{"compound": "RbLuSe2", "space_group": "R-3m", "method": "DFT-PBEsol", "remark": "without LO-TO splitting", "ω_max(Γ) [1/cm]": 174}
{"compound": "GaAlP2", "space_group": "P-4m2", "system": "+2.4% biaxial strain in the (110) plane", "method": "optB88-vdW", "effective mass of electrons [m_0]": 0.19}
{"compound": "TiSiC2", "space_group": "P-4m2", "system": "+2% biaxial strain in the (110) plane, other dimensions held", "method": "rSCAN", "effective mass of electrons [m_0]": 0.52}
{"compound": "NbAlC2", "space_group": "P3m1", "method": "DFT-PBEsol", "G_H [GPa]": 69.34, "E_VRH [GPa]": 185.6, "elastic stiffness c11 [GPa]": 292.4, "elastic stiffness c12 [GPa]": 202.1, "elastic stiffness c13 [GPa]": 130.9, "elastic stiffness c33 [GPa]": 238.9}